bare Cu(110), recoil ejection of Cu from the surface, kick 50° from the outward normal at a random open azimuth to the Cu atom, which has 7 Cu-Cu bonds to the surface and is outermost, 0.72 nm² cell at 0 K, one trajectory after a recoil of 10.89 eV / r2SCAN molecular dynamics (remark: may be off, as the trajectory didn't conserve energy well) / backward pull on the Cu atom 134.02 fs into the trajectory: 0.56 eV/Å / backward pull on the Cu atom 173.85 fs into the trajectory: 0.28 eV/Å